formula & system & method & remark & log10 of the uptake rate on W(110) over that on Si3N4 (250 °C) & log10 of the uptake rate on W(110) over that on Si3N4 (400 °C) & log10 of the uptake rate on W(110) over that on Si3N4 (550 °C) \\
\hline
bare W(110) versus amorphous Si3N4 with 4.3 NH2 and 4.3 NH per nm² & initial uptake of Si2Cl6 after the inhibitor aniline (100 Pa; a layer with a one-molecule gap in each cell wherever it stays), precursor at 10 Pa & transition-state theory on optB88-vdW//r2SCAN+rVV10 (no better than guessing on published processes) & r2SCAN+rVV10 missed its lab check on sticking probabilities; first steps on ideal surfaces, not a film's selectivity; one patch of a glass that a learned potential made; the slab has a lower form; this approach missed its lab check on selectivity; uptake on W(110) may be too high & 0.9 & 2.1 & 2.7 \\